Interstitial Au at the coherent twin boundary on (111) in Si in Fd-3m (charge +1, relative to its lowest site in the bulk) was studied in HSE06 on r²SCAN geometries (VASP) (remark: not checked against measurements), where its site energy (1.4 Å from the fault's middle, beside 6 Si) equals -0.119 eV.

An indium–oxygen divacancy in InGaZnO₄ in P2/m, #10 (Ga and Zn ordered in rows, charge 0, spin 1/2, on the In site with 6 O at a mean 2.19 Å and the O site with 3 In and 1 Zn at a mean 2.12 Å, about Cs symmetry, nucleus: In with 6 O at 2.15 to 2.21 Å, 3.82 Å from the atom with the most spin) was studied in hybrid DFT (HSE06), where its quadrupole coupling eQVzz/h of ¹¹⁵In equals 146 MHz, its field-gradient asymmetry η equals 0.82 and its net spin on the atom (in its Voronoi cell) equals 0.000 electrons.

Within DFT (LDA), ZrO₂:(Y,Nb) in the polar Pca2₁ phase, on 6.25% and 6.25% of cation sites respectively ((001) film, biaxial strain ε = +2%, one quasi-random cation arrangement in a Zr₂₈Y₂Nb₂O₆₄ cell) (remark: not checked against measurements) is found to have a mean static permittivity (at fixed strain) of 27.7, a static permittivity normal to the film (at fixed strain) of 28.2, a mean optical permittivity of 5.54, a static permittivity along the long axis a (at fixed strain) of 23.3, a static permittivity along b (at fixed strain) of 31.6 and a static permittivity along the polar axis c (at fixed strain) of 28.2.

Within transition-state theory on r²SCAN+rVV10, the reaction [C4H9S]* + HfCpCl3 → Cl* + [C4H9S]Hf(C5H5)Cl2 (HfCpCl3 = trichloro(cyclopentadienyl)hafnium) at a full inhibitor layer of butanethiol (bound by BuSH → C4H9S* + ½ H2; 6.1 per nm²), less one molecule per cell, on bare Cu(111) (1.48 nm² cell, gas at 10 Pa) (remark: not checked against measurements; from a constrained structure, not a true saddle; the top may be a constrained point on the way into the layer; with estimated vibrations) is found to have a log10 of the net rate per site in s⁻¹, ignoring competing reactions (150 °C) of -16.7, a log10 of the net rate per site in s⁻¹, ignoring competing reactions (250 °C) of -13.7 and a log10 of the net rate per site in s⁻¹, ignoring competing reactions (350 °C) of -11.7.

Within ωB97M-V//ωB97X-D3(BJ), the gas-phase dissociative ionization e⁻ + HfCpMe3 → HfMe3 + Cp⁺ + 2 e⁻ (remark: not checked against measurements) is found to have a thermochemical threshold energy at 0 K of 13.11 eV.

Within r²SCAN + harmonic transition-state theory, migration of the H interstitial in ZrN in Fm3̄m, #225 (quantum tunnelling not included) (remark: not checked against measurements) is found to have a log10 of the diffusivity in m²/s (100 °C) of -24.1, a log10 of the diffusivity in m²/s (400 °C) of -15.8, a log10 of the diffusivity in m²/s (800 °C) of -12.0, an activation energy of diffusion (Arrhenius slope at 400 °C) of 1.38 eV and a log10 of the diffusion prefactor D0 in m²/s (400 °C) of -5.5.

*CH₂CHCH → *CH₂CHC + *H over Ru(0001) was studied in r²SCAN+rVV10//rev-vdW-DF2 (remark: the same calculation in rev-vdW-DF2 missed its lab check), where its activation barrier from the adsorbed reactant equals 0.23 eV.

Within r²SCAN+rVV10, rock-salt MgO with 4 Be for Mg in 16 formula units (one quasi-random cell, stress-free) (remark: not checked against measurements) is found to have an energy relative to 0.75 rock-salt MgO + 0.25 wurtzite BeO of 294.7 meV per formula unit.

the gas-phase dissociative ionization e⁻ + IrOF4 → IrF4⁺ + O + 2 e⁻ was studied in CCSD(T)//ωB97X-D3(BJ) (remark: not checked against measurements; some of this molecule's thresholds have a large triples correction; a ground state's spin is unsure), where its thermochemical threshold energy at 0 K equals 14.89 eV.

Within PBEsol + Landauer transport, interstitial C at the Σ7 (321)[-111] symmetric tilt grain boundary in CsCl-type RuAl (with 1.0 solute atoms per square nanometre) (remark: the same calculation in r2SCAN missed its lab check on pure metals' clean boundaries; may not be converged) is found to have a specific resistance added to the clean boundary's of -0.060 fΩ m², a specific resistance of 1.00 fΩ m², a mean electron reflection probability of 57.9 % and a Landauer conductance per area of 0.5759 ×10¹⁵ S/m².

Within transition-state theory on r²SCAN+rVV10, the reaction [C4H9S]* + MoOCl4 → Cl* + [C4H9S]MoOCl3 at a full inhibitor layer of butanethiol (bound by BuSH → C4H9S* + ½ H2; 5.6 per nm²) on bare (100) face of TiN (lateral cell area 1.78 nm², under 10 Pa of gas) (remark: not checked against measurements; from a constrained structure, not a true saddle; its electronic state is in doubt; the adsorbed precursor is ionized, so this holds only at about one per cell; the products lie above the transition state; the reference layer relaxed to a lower form; the top may be a constrained point on the way into the layer; with estimated vibrations) is found to have a Arrhenius activation energy of the reaction from the adsorbed state (400 °C) of 1.80 eV, a log10 of the prefactor of the reaction from the adsorbed state in s⁻¹ (400 °C) of 10.9 and a log10 of the rate constant of the reaction from the adsorbed state in s⁻¹ (400 °C) of -2.6.

Within DFT-PBEsol, W_5 cluster on the clean m-HfO₂(1̄11) surface (without surface reaction) (remark: the same calculation in r2SCAN+rVV10 missed its lab check; rests on an intact structure that is metastable against reacting with the surface) is found to have an energy of the heaped or upright form less the flat-lying form of -1.30 eV.